Calculated properties

In2CO (P3m1) | r²SCAN | DOS near E$_F$ (about ±0.2 eV) 0.175 states/eV per atom
cobalt disilicide (#166), neutral Si interstitial (Si$_\text{i}$), (111) biaxial strain ε = -2.25%, 24-atom cell, Si-rich limit | PBEsol | formation enthalpy 2.54 eV
zinc-blende aluminum antimonide, (110)-oriented surface, t$_{film}$ = 8.7 Å | PBE+D3(BJ) | calculated band-gap energy 0.74 eV [expt.: bulk AlSb (zincblende, F-43m): band gap 1.6 eV (0 K)]
SnGe9 (Cm) | LDA | DOS near E$_F$ (about ±0.4 eV) 0.058 states/eV per atom
In$_2$AlPAs$_2$ (#44) | r²SCAN | hole conductivity effective mass (directional harmonic mean) 0.176 m0
ordered W$_{0.75}$Mo$_{0.25}$S$_2$ (#187), Ta dopant on a W site (Ta$_\text{W}$) (site 1 of 2), 11.1% Ta substitution | r2SCAN+D3(BJ) (remark: doubtful) | net spin magnetisation per cell 0.209 μB | maximum local spin moment 0.045 μB
In4Ga2PAs5 (P3m1), Si substituting for As (site 2 of 5), 1 in 15 | PBE (remark: doubtful: it includes the strain energy of another functional's geometry) | ΔE$_{sub}$ 1.42 eV
baddeleyite-type TiO2 (P21/c) | r²SCAN | calculated band-gap energy 2.70 eV [expt.: TiO2 (phase not stated): band gap 3.2 eV (bulk)]